DFT results

Formula & Space group & Functional & E_f [eV atom⁻¹] \\
\hline
TaNb₂W₃ & P4/mmm & r²SCAN & -0.06 \\
Y₂InSe & R3̄m & r2SCAN+rVV10 & -1.31 \\
V₆CoGe & Pm3̄ & r²SCAN & -0.23 \\
Rb2CdSiO4 & C2221 & r²SCAN & -2.20 \\
Ba₂Pd₆ZnB & R3̄m & r²SCAN & -0.54 \\
BaZn2Ge2 & I4/mmm & r²SCAN & -0.45 \\
Ba₂PbO₃ & P1̄ & r²SCAN & -2.27 \\
Tl₅AuCl₄ & I4/m & r2SCAN+rVV10 & -0.90 \\